crystal; space group; system; functional; ground-state Bader charge of O [e]; Δq_Bader(O) relative to the pristine bulk [e]
quartz (SiO₂); P3₂21, no. 154; silicon vacancy, charge 0, atom: O with 2 O at 1.45 to 1.46 Å, part of the defect; r2SCAN; -0.04; 1.58